Simulation summary

A neutral Sn-site vacancy in La$_{5}$Ag$_{2}$Sn in #140 (32-atom host supercell) was studied in r2SCAN+SOC, where its density of states within about 0.4 eV of the Fermi energy equals 1.170 states/eV per atom.
Within MACE-MPA-0 (machine-learned potential), Ni2SnSb in P-6m2 is found to have a compression modulus of 105 GPa.
Rb$_{2}$LiCdF$_{6}$ in #225 was studied in PBEsol, where its unit cell dimension a equals 8.399 angstrom, its D$_{calc}$ equals 4.532 g/cm3, its average nearest-neighbor distance ⟨d$_{NN}$⟩ equals 2.249 angstrom and its average distance from Rb to its 12 nearest neighbors equals 2.970 angstrom.
S-site Bi in β-mercury sulfide in #216 (on 1 of 16 sublattice sites) was studied in r2SCAN, where its ΔE$_{sub}$ equals 1.89 eV.
A neutral Cu-site vacancy in ZrRhCuSi$_{2}$ in #119 (25-atom host supercell) was studied in HISS, where its density of states within about 0.4 eV of the Fermi energy equals 0.354 states/eV per atom.
the MgTi$_{2}$C (11$\bar{2}$0) surface in #194 (7.7 Å thick layer) was studied in PBEsol, where its work function φ equals 3.45 eV.
Within MACE-MPA-0 (machine-learned potential), N-site S in MAX-phase Zr$_{2}$InN (on 1 of 8 sublattice sites) is found to have a ΔE$_{sub}$ of 1.41 eV.
W-site Ta in Nb$_{2}$WTiSi$_{4}$ in #25 (on 1 of 4 sublattice sites) was studied in r2SCAN+SOC, where its density of states within about 0.4 eV of the Fermi energy equals 0.462 states/eV per atom.
Within PBEsol, a neutral Ba-site vacancy in BaAuAl$_{2}$Ge in #107 (25-atom host supercell) is found to have a density of states within about 0.4 eV of the Fermi energy of 0.373 states/eV per atom.
A two-dimensional structure of Ge$_{2}$ZrF$_{8}$ in #12 (1L nanosheet) was studied in r2SCAN+rVV10, where its theoretical direct band gap equals 5.016 eV.
Within SevenNet-l3i5+D3(BJ) (machine-learned potential), Ba$_{2}$Sr$_{4}$TiO$_{8}$ in #139 is found to have a Debye temperature Θ$_{D}$ from the average sound velocity of 395.6 K.
Cl substituting for S (5-fold site) in Ba2SiO2S2 in P21/m (1 in 8) was studied in r2SCAN, where its ΔE$_{sub}$ equals 0.88 eV.
alpha-molybdenum diboride was studied in r2SCAN, where its unit cell dimension a equals 3.020 angstrom and its unit-cell parameter c equals 3.317 angstrom. Experiment gives it a = 3.05, c = 3.113 Å (AlB2 type).
Within HSE06, Cd$_{2}$GeSiP$_{4}$ in #82 is found to have a unit cell dimension a of 5.725 angstrom, a unit-cell parameter c of 10.65 angstrom, a D$_{calc}$ of 4.275 g/cm3, an average nearest-neighbor distance ⟨d$_{NN}$⟩ of 2.341 angstrom and an average distance from Cd to its 4 nearest neighbors of 2.569 angstrom.
A neutral Au-on-Al antisite in Hf3Au2Al in Fd-3m (24-atom cell, from the pure elements) was studied in rev-vdW-DF2 (remark: doubtful: it includes the strain energy of another functional's geometry), where its ΔE$_{f}$ equals 0.81 eV.
A neutral Au vacancy (4-fold site) in SrAu6Ga4 in P-6m2 (33-atom cell) was studied in MS1, where its density of states within about 0.4 eV of the Fermi energy equals 0.342 states/eV per atom.
Within r2SCAN, a neutral B-site vacancy in Ni$_{7}$B$_{3}$ in #186 (Ni-rich case, periodic cell with 40 atoms) is found to have a ΔE$_{f}$ of 0.47 eV.
Within DD-r2SCANH, Ge substituting for B in Li2BF5 in Fddd (1 in 4) is found to have a theoretical energy separation between the highest filled and lowest empty states of 6.529 eV, a cell spin magnetic moment of 1 μB and a highest spin magnetic moment among all atomic sites of 0.417 μB.
Within PBEsol, the HfTi$_{2}$Sb (010) surface in #63 (10.0 Å thick layer) is found to have a density of states within about 0.2 eV of the Fermi energy of 1.155 states/eV per atom.
Neutral Rh on the Al site (8-fold site) in Rh$_{5}$CuAl$_{4}$ in #123 (40-atom supercell, elemental reference states) was studied in PBEsol, where its ΔE$_{f}$ equals 3.37 eV.
Within MS0, a sheet of Sb3Se4 in R-3m (1 layer) is found to have a density of states within about 0.2 eV of the Fermi energy of 0.371 states/eV per atom.
Within optB88-vdW, a sheet of MoVS4 in C2/m (1 layer) is found to have a work function φ of 6.11 eV.
CoPd$_{3}$Ni$_{4}$ in #139 was studied in PBEsol, where its V/N equals 12.1 A^3/atom.
Within optB88-vdW, Mg substituting for Sn (next to 4 Au and 2 Sb) in AuSn3Sb2 in I4/mmm (1 in 15) (remark: doubtful: it includes the strain energy of another functional's geometry) is found to have a ΔE$_{sub}$ of -0.34 eV.